First-principles data

We ran TASK on HfZrSi4C6 (space group Cm) and found that its direction-averaged hole mass mh (harmonic mean) is 0.859 m0.
When WMoO₆ (tungsten molybdenum oxide) (space group No. 160) (-0.5% biaxial strain in the (0001) plane) is calculated with vdW-DF-C09, the direction-averaged hole mass mh (harmonic mean) is 1.580 m0.
We ran DFT-PBEsol on B7NP6 (space group I-4m2) (+1.5% biaxial strain in the (001) plane) and found that its direction-averaged hole mass mh (harmonic mean) is 0.326 m0, its E_strain is 5.832 meV atom⁻¹ and its average in-plane stress (tensile positive) is 5.821 GPa.
When HgBe₆Te₇ (mercury beryllium telluride) (space group No. 119) is calculated with DFT-r2SCAN, the direction-averaged hole mass mh (harmonic mean) is 0.402 m0.